DFT results

HSE06 predicts that Br on Se's site in 2H-WSe2 [P63/mmc] (remark: not converged with the cell's size; this method missed its lab check on levels) has a PL FWHM (300 K, hole capture, initial charge 0) of 0.22 eV.
LDA on rescaled PBEsol geometries gives the (1 1 -1) surface plane of tungsten silicide WSi2 (C11b structure, unreconstructed, vicinal to (110), second lowest-energy edge termination in PBEsol at midway chemical potentials, whose least coordinated atom is Si with 5 neighbours, stoichiometric) (remark: not checked against measurements) a work function φ of 4.79 eV.
RPBE on rescaled PBEsol geometries predicts that the densely packed, square-faceted A step on the (111) facet of Al [Fm-3m] (unreconstructed, monatomic step, from vicinal (223), terrace width 11.5 Å) (remark: the same calculation in r2SCAN+rVV10 missed its lab check; not converged with the slab's thickness or the k-mesh) has a step energy per repeat unit along the edge of 216 meV and a step line energy of 75.1 meV/Å.
r2SCAN ΔSCF on HSE06 geometries predicts that a Hf atom (bonded to 6 O at 1.95 to 2.23 Å and 1 H at 2.43 Å; bonded to the added H; 1.1 Å into the monoclinic HfO2 from the interface) at interstitial H (charge -1; 0.8 Å into the amorphous SiO2 from the interface) in a stack of m-phase HfO2(001) on an amorphous SiO2 layer (remark: atoms' shifts narrowly missed their lab check; one small model of the interface; the frozen core made Hf's shifts 21% too large in test molecules) has a Hf 4f core-level shift relative to the same atom in the defect-free structure of -0.40 eV.
BEEF-vdW on rescaled rev-vdW-DF2 geometries predicts that outward diffusion of O at the Ru(0001) surface (the most weakly bound atom of an adsorbed layer of 5.2 O atoms/nm² (3 per cell), with the others left on the surface, from its most stable site 2.15 to 4.3 Å deep to that up to 2.15 Å deep) (remark: not checked against measurements) has an overall electronic energy barrier (w/o ZPVE) of 1.38 eV.
PBEsol gives rutile TiO2 ((001) film strained 50% of the way to the lattice of IrO2, space group P42/mnm) (remark: not checked against measurements) a minimum Γ-point optical phonon wavenumber (24-atom cell, without LO/TO splitting) of 38 cm-1 and a highest zone-centre optical phonon frequency in the 24-atom cell without LO-TO splitting of 818 cm-1.
rev-vdW-DF2 on r2SCAN+rVV10 geometries gives one H2 molecule on free-standing graphene with a six-atom hole (one ring) (remark: r2SCAN+rVV10 missed its lab check on the few such cases measured; one such state, which may not be the lowest) an energy relative to the free gas (dissociated and chemisorbed) of -5.28 eV.
r2SCAN predicts that a Zn atom (bonded to 4 O at 1.89 to 2.05 Å) (the higher in coupling of 2 such) in underdense amorphous InGaZnO4 of density 5.24 g/cm³ (defect-free quenched configuration #1) (remark: such values missed their lab check; a learned potential made the glass) has a ⁶⁷Zn quadrupolar coupling constant C_Q of 23.0 MHz and an asymmetry parameter of the nuclear quadrupole interaction of 0.36.
HSE06 on r2SCAN geometries predicts that the coherent twin boundary on (111) in InP [F-43m] (a rotation twin, under 3% tensile strain along the plane's normal, counting the work against that constant stress) (remark: not checked against measurements) has a fault energy per unit area of 6.2 mJ/m².
rev-vdW-DF2 gives an adatom of H on free-standing pentagonal monolayer PdSe2 (remark: such values missed their lab check) a (1+/0) thermodynamic transition level above the valence band edge of 0.23 eV, a (1+/0) thermodynamic transition level below the conduction band edge of 1.17 eV, a (+1/0) transition level referenced to vacuum of -5.37 eV, a (0/1−) thermodynamic transition level above the valence band edge of 0.92 eV, a (0/1−) thermodynamic transition level below the conduction band edge of 0.47 eV and a (0/-1) transition level referenced to vacuum of -4.68 eV.
ωB97X-D3(BJ) gives gaseous TiCl3⁺ (singlet, cation of: titanium trichloride) a zero-point energy correction of 0.127 eV.
transition-state theory on r2SCAN+rVV10 predicts that the reaction C3H9Si* + H2O → C3H10OSi + H* at a full inhibitor layer of (dimethylamino)trimethylsilane (bound by SiMe3(NMe2) + H* → SiC3H9* + C2H7N; 0.7 per nm²) on methylated amorphous SiO2 (a model of SiOCH), with 2.8 Si-CH3 and 1.4 OH per nm² (1.45 nm² cell, gas at 10 Pa) (remark: this method missed its lab check on layers' densities and losses; one patch of a glass that a learned potential made; the slab may have a lower form) has a log10(k_des/s⁻¹) of the gaseous product at 250 °C of 10.0 and a log10 of the fraction of impinging molecules that react at 250 °C of -15.9.
r2SCAN+rVV10//rev-vdW-DF2 predicts that the SiCl(CH3)2 adsorbate on Ir(111) (remark: the same calculation in rev-vdW-DF2 missed its lab check) has a formation energy referenced to gas-phase CH4, SiH4, HCl and H2 of -2.57 eV.
r2SCAN+rVV10 predicts that a free-standing Hf0.5Zr0.5O2 slab (parent phase: non-polar orthorhombic Pbcn, orientation: (001), cation layers: 8) (clean slab, Hf and Zr on alternating planes, indexed to a 5.0 × 5.7 × 5.2 Å bulk cell) (remark: not checked against measurements) has a surface energy σ (mean of both faces) of 1.94 J m⁻², an excess energy over the monoclinic bulk crystal (space group P21/c) of 558.0 meV per cation, a bulk energy difference ΔE, parent phase minus monoclinic (P21/c) phase of 131.8 meV per cation and an absolute vacuum-level difference between the two surfaces of 0.00 eV.
ωB97M-V/SMD//B3LYP-D4 predicts that the reaction of HBr with In(OH)2(H2O)–SbH2 (model compound for InSb) that cleaves the In–Sb linkage in aqueous solution (microsolvated by 3 additional H2O, c(preassociated etchant) = 1 mol/L, direct path without an adduct) (remark: this method missed its lab check; a lower path may exist; the metal has fewer neighbors than in many solids, so may react far more easily than its film; the metal may hold too few waters; ωB97M-V's barriers on metals are below measured ones) has a Gibbs free energy of activation ΔG‡ at 25 °C for the greatest climb from the reactants or any previously reached minimum (whether or not on the path) of 145.9 kJ mol⁻¹ and a decadic logarithm of the Eyring–Polanyi rate per bond in s⁻¹ at 25 °C with the pre-formed etchant complex at 1 mol dm⁻³ of -12.8.
HSE06 ΔSCF gives an O atom (bonded to 1 Al at 1.78 Å, 1 Ga at 1.84 Å and 1 Zn at 2.03 Å; 3.4 Å from the defect's centre; 1.2 Å into the amorphous InGaZn4O7 from the interface) at an O vacancy with added NH (charge 0; at the interface) in a stack of amorphous Al2O3 film on amorphous InGaZn4O7 (remark: atoms' shifts narrowly missed their lab check; one small model of the interface; includes a wider rearrangement of the stack; atoms move off their sites) an O 1s core-level shift relative to the same atom in the defect-free structure of -1.30 eV.
PBE0-D3(BJ)/SMD//B3LYP-D4 gives the aqueous cleavage of the Si-O bond of Si-OH at a corner of the cage Si4O6, whose other corners bear H (a cluster model of SiO2) by HF (explicit solvation by 3 further H2O, 1 mol dm⁻³ etchant, by an associative mechanism) (remark: this method missed its lab check) a ΔG(separated reactants → adduct IM3) at 25 °C of 23.7 kJ mol⁻¹ and a G_rel of TS4 (Si-O scission, H transfer, T = 25 °C, isolated reactants as zero) of 36.6 kJ mol⁻¹.
r2SCAN predicts that an O atom (neighbours Ga at 1.88 Å (which has 5 O), Ga at 2.10 Å (5 O), In at 2.27 Å (6 O), In at 2.36 Å (4 O); 1.99 Å from the defect) at an O vacancy holding one H (charge -1; as H on metal; the missing O was bonded to 1 In, 1 Ga and 2 Zn; nearest metals Ga at 1.5 Å, Zn at 1.9 Å, Zn at 2.6 Å, In at 2.7 Å and Ga at 3.6 Å) in In-Ga-Zn oxide (amorphous, 1:3:2 metal atomic ratio) (remark: such values missed their lab check; a learned potential made the glass; it may ionize in a larger cell; metals trap two of the electrons, and in HSE06 such forms are almost never as stable as charge +1) has an oxygen-17 quadrupolar coupling C_Q of -3.28 MHz and an asymmetry parameter of the nuclear quadrupole interaction of 0.48.
r2SCAN ΔSCF on r2SCAN+rVV10 geometries predicts that an Al atom (in CH3Al; bonded to C, and to 3 O of the surface) of reacted AlHMe2 (split into CH3Al (on O), H (on Al) and CH3 (on Al)) on clean α-Al2O3(0001) surface (0.73 nm⁻² coverage) (remark: its lab check passed, but had no case like this; other products may be lower) has an Al 2p3/2 chemical shift referenced to the substrate's own Al 2p3/2 line of 0.18 eV, an initial-state Al 2p3/2 chemical shift referenced to the substrate signal of -0.08 eV and a screening component of the substrate-referenced aluminum 2p3/2 binding-energy shift of 0.26 eV.
r2SCAN+rVV10//rev-vdW-DF2 predicts that the reaction Cu(dmap)2* + H* → Cu(dmap)* + Hdmap* on Al-terminated θ-CuAl2(001) (Hdmap: 1-dimethylamino-2-propanol, dmap: 1-dimethylamino-2-propoxide) (remark: the same calculation in rev-vdW-DF2 missed its lab check; an earlier saddle may be higher) has an activation barrier from reactants adsorbed at infinite separation of 1.15 eV.
PBEsol on rescaled r2SCAN geometries (VASP) gives substitutional B on the Si site at the (111) intrinsic stacking fault in Si [Fd-3m] (q = 0, including its carrier, as in heavily doped material) (remark: not checked against measurements; may be wrong, to judge by measurements) an E_seg at the site nearest the fault plane, negative for binding of -0.007 eV and a segregation energy at the lowest-energy site near the fault (negative = bound) of -0.033 eV.
ωB97X-D3(BJ) predicts that gaseous Al(tBu)Cl2⁻ (doublet, anion of: (tert-butyl)dichloroaluminium) has a net Hirshfeld charge on the Al atom of 0.13 e, a Hirshfeld charge q(tBu) of -0.41 e, a Hirshfeld charge on each Cl atom of -0.36 e, a Hirshfeld ρs(Al) of 0.73, a Hirshfeld spin population on the tert-butyl ligand of 0.14 and a per-atom Cl Hirshfeld spin population of 0.07.
RPBE gives a Si dangling bond (Si₂O back-bonds) near the interface of SiO2 with Si0.75Ge0.25(001) strained to the Si lattice (0.7 Å into the Si0.75Ge0.25 from interface 2, total charge 0, reaction: Si• + HF → Si-F + H) (remark: one path at one site in one model; the released atom ends up bonded, not free; not checked against measurements) an ETS − EIS of 0.69 eV, a back-reaction barrier, Eb,rev of 1.51 eV and a reaction energy (negative = exothermic) of -0.82 eV.
r2SCAN on r2SCAN+rVV10 geometries gives a C atom (bonded to 3 H and C; one of 4 alike) of intact adsorbed SiH3(NiPr2) on bare, unpassivated (110) NiAl (1.08 nm⁻² coverage) (remark: partly dissociated, with a bond stretched by over 18%) a C Bader charge (ground state) of -0.03 e and an initial-state ΔBE(C 1s) range across like atoms (max − min) of 0.23 eV.